{"formula": "low-cristobalite SiO2(101) carrying 4.9 single silanol (≡Si–OH) sites per nm²", "case": "etch step (*CH2)Si(CH3)3 + HF(g) + NH3(g) → *CH3 + NH3(g) + SiF(CH3)3(g) (HF breaking the last Si-C back bond, with NH3 as the proton's relay), 1.63 nm² supercell", "xc": "r²SCAN+rVV10", "outward surface dipole change per cell from before to after the step, with any gas-phase product removed [e Å]": -0.01}